Calculated properties

crystal, space group, system, expt., theory, remark, result
MAX-phase Ta2GaC, -, uniaxial strain ε = -1.2% along [1-100], -, PBEsol, -, "near-Fermi-level density of states (DOS, window half-width ≈ 0.2 eV) 0.372 states/eV per atom; E_strain 1.516 meV atom⁻¹; longitudinal stress in uniaxial tension (+) or compression (−) -3.132 GPa"
zinc-blende BeSe, F-43m, +1.2% biaxial strain in the (111) plane, "unstrained BeSe (zincblende, F-43m): smallest direct gap = 5.5 eV (direct gap at zone centre)", HSE06, -, computed min. direct gap 5.243 eV; E_strain 2.814 meV atom⁻¹; avg. in-plane stress (+ = tension) 2.241 GPa
NaAg4Cl5, I4/mmm, uniaxial strain ε = -0.75% along [001], -, r²SCAN+D4, -, computed E_g 1.76 eV
VCr3B2, Fmm2, -, -, RPA@r²SCAN, doubtful: the cell and its end members may not have kept one structure, enthalpy of mixing ΔH_mix from the I4/mcm end members Cr2B and V2B -3.359 meV atom⁻¹
CoRuAg, I4mm, -, -, PBEsol+DMFT, -, computed E_g 0.00 eV
LiHfRhPb, F-43m, -, -, r2SCAN, -, crystallographic density D_x 12.03 g/cm^3; average nearest-neighbor distance 2.811 angstrom; a 6.492 angstrom; average of the 8 shortest interatomic distances from the Hf site 2.811 angstrom
PtIr2Cu3, P-6m2, -, -, PBEsol, -, computed E_g 0.00 eV
CdSiN2, I-42d, -, -, WC, -, atomic volume 11.8 Å³/atom
Co2RuSi2, I4/mmm, +2% biaxial strain in the (001) plane, -, LDA, -, net magnetic moment μ 0.07 μ_B/atom
3R-CuInO2, -, uniaxial strain ε = +1% along [0001], -, r²SCANh, -, computed E_g 1.36 eV
Cd2SSe, P3m1, -, -, PET-MAD-S 1.6 (machine-learned potential), -, atomic volume 27.0 Å³/atom
InAl3P2Sb2, Cm, "biaxial ε_∥ = +2%, (001) plane", -, PBEsol, -, E_strain 6.709 meV atom⁻¹; avg. in-plane stress (+ = tension) 2.065 GPa